Pt3Se4Te2 (space group P3m1, trigonal), +1% (0001) biaxial strain; rev-vdW-DF2; strain normal to the (0001) plane -1.443 %
AuSbSSe (space group Amm2), at 1 GPa; GGA-PBEsol; density of states within about 0.2 eV of the Fermi level 0.239 states/eV per atom; mean Fermi velocity 8.122 10⁵ m/s
MoRu2Co (space group P4/mmm, tetragonal); GGA-PBE; density of states within about 0.2 eV of the Fermi level 0.888 states/eV per atom; mean Fermi velocity 3.920 10⁵ m/s; shear modulus (Hill average) 156.5 GPa; Young's modulus (Hill average) 396.8 GPa; elastic constant C11 433.6 GPa; elastic constant C12 192.9 GPa
ordered Sn0.375Si0.625 (space group P-43m, cubic), +2.4% uniaxial deformation along [111]; GGA-PBEsol; volume 25 Å³/atom